Task: estimate the r2SCAN with HSE06 band edges result for a sodium-on-strontium substitution (NaSr) in Sr₃O(CO₄) (I4/mcm) (lattice site 8h, frac. coords 0.18 0.68 0, in the growth limit where the defect forms most readily) (remark: further charges may be stable).
Answer: formation energy (E_F = E_g/2) -1.32 eV

Q: What does r2SCAN with HSE06 band edges give for a magnesium-on-copper substitution (MgCu) in Cu₂ZnSiTe₃S (Cm) (defect formation energy minimized over growth conditions)?
A: The formation energy (E_F = E_g/2) is 1.32 eV.

Task: estimate the r2SCAN+rVV10 with HSE06 band edges result for the arsenic vacancy (VAs) in ordered AlSb₀.₅As₀.₅ (I4̄2d) (defect formation energy minimized over growth conditions).
Answer: formation energy (E_F = E_g/2) 2.73 eV

Q: What does r2SCAN with HSE06 band edges give for an arsenic-on-phosphorus substitution (AsP) in AlSiP (P3m1) (Wyckoff position 1b at (1/3, 2/3, 0.09), growth conditions that minimize the defect formation energy)?
A: The formation energy (E_F = E_g/2) is 0.19 eV.